Computed values

DFT-r2SCAN gives Rh₂Pt₄Sb [C2/m, no. 12] an average QTAIM charge of Rh of -0.04 e, an average QTAIM charge of Pt of -0.21 e and an average QTAIM charge of Sb of 0.90 e.

r²SCAN+rVV10 gives Ag₄Br₂Cl₂F [C2/m, no. 12] a first-neighbor distance r(Ag–F) of 2.51 Å, a first-neighbor distance r(Ag–Cl) of 2.52 Å and a first-neighbor distance r(Ag–Br) of 2.64 Å.